Formula	System	Functional	Remark	Minimum energy thermochemically required for the reaction at 0 K [eV]
gas-phase dissociative ionization e⁻ + Ph → C6H4⁺ (SMILES c1ccccc#1) + H + 2 e⁻	parent molecule: phenyl radical	r²SCAN-D4//ωB97X-D3(BJ)	not checked against measurements	13.01
gas-phase dissociative electron attachment e⁻ + Hf(MeCp)2Me → Hf(MeCp)Me + MeCp⁻	-	B2GP-PLYP-D3(BJ)//ωB97X-D3(BJ)	not checked against measurements	3.27
gas-phase dissociative ionization e⁻ + AsEt2 → AsEt + C2H5⁺ + 2 e⁻	-	PBE0-D3(BJ)//ωB97X-D3(BJ)	not checked against measurements	10.56
gas-phase ion-pair formation e⁻ + ZnMe(OEt) → Zn(OEt)⁻ + CH3⁺ + e⁻	-	B2GP-PLYP-D3(BJ)//ωB97X-D3(BJ)	not checked against measurements	11.27
gas-phase dissociative attachment (e + RhF(OH) → OH⁻ + RhF)	-	r²SCAN-D4//ωB97X-D3(BJ)	not checked against measurements; an electronic state is unsure	1.95
gas-phase ion-pair formation e⁻ + AsH2(NMe2) → AsH(NMe2)⁺ + H⁻ + e⁻	-	B2GP-PLYP-D3(BJ)//ωB97X-D3(BJ)	not checked against measurements	8.93
gas-phase dissociative electron attachment e⁻ + Hf(vinyl)Cl3 → Hf(vinyl)Cl2⁻ + Cl	-	B2GP-PLYP-D3(BJ)//ωB97X-D3(BJ)	not checked against measurements	3.96
the gas-phase dissociative electron attachment e⁻ + AlMe(NH2)2 → AlMe(NH2)⁻ + NH2	-	CCSD(T)//ωB97X-D3(BJ)	not checked against measurements	3.62
gas-phase electron-impact dissociative ionization HfOF + e⁻ → O⁺ + HfF + 2e⁻	-	r²SCAN-D4//ωB97X-D3(BJ)	not checked against measurements	21.34
gas-phase dissociative electron attachment e⁻ + NbF4(NHMe) → NbF3(NHMe) + F⁻	-	ωB97M-V//ωB97X-D3(BJ)	not checked against measurements	2.00
the gas-phase dissociative ionization e⁻ + GaH3(OH2) → GaH2(OH2)⁺ + H + 2 e⁻	-	PBE0-D3(BJ)//ωB97X-D3(BJ)	not checked against measurements	9.18
gas-phase dissociative ionization e⁻ + S(OH)(OiPr) → S(OH) + OiPr⁺ (rearranged) + 2 e⁻	-	r²SCAN-D4//ωB97X-D3(BJ)	not checked against measurements	8.31